Computed values

- monoclinic HfO2 in P21/c, N on O's site, on the O site with 3 Hf neighbours at a mean 2.08 Å, net spin 0 μB at charge +3 and 1 μB at charge +2, in a metastable form at charge +2: DD-r2SCAN (remark: one charge is never the lowest (negative U); a lower electronic state was found; the host also self-traps holes; such values missed their lab check) vertical photoionization energy (hole release from charge +3) 5.92 eV